Calculated properties

| formula | space group | system | method | remark | result |
|---|---|---|---|---|---|
| orthorhombic ZrRuAl(100) slab | #63 | d_slab = 8.2 Å | DFT (r2SCAN) | - | mean nearest-neighbour (NN) spacing 2.571 Å; slab thickness between the outermost nuclei 6.309 Å; minimum atomic pair distance r_min 2.545 Å |
| tetragonal Sc3CoZn2 | #123 | neutral point defect Vac_Sc (next to 4 Co, 6 Sc and 4 Zn), calculated in a cell of 24 atoms | BEEF-vdW | doubtful | total spin magnetic moment of the cell 1.093 μ_B |
| tetragonal Ta3Nb3Co4Cu2 | #139 | - | DFT (r2SCAN) | - | volumetric mass density 11.56 g/cm3; mean nearest-neighbour (NN) spacing 2.656 Å; cell parameter a 3.908 Å; length of lattice vector c 22.27 Å; mean nearest-neighbour (NN) distance of tantalum for a coordination number of 12 2.719 Å; mean nearest-neighbour (NN) distance of niobium for a coordination number of 12 2.718 Å |
| monoclinic PdNb2Te6 | #12 | - | rev-vdW-DF2 | - | electronic DOS in a window of about ±0.4 eV centered on the Fermi energy 0.347 states/eV per atom |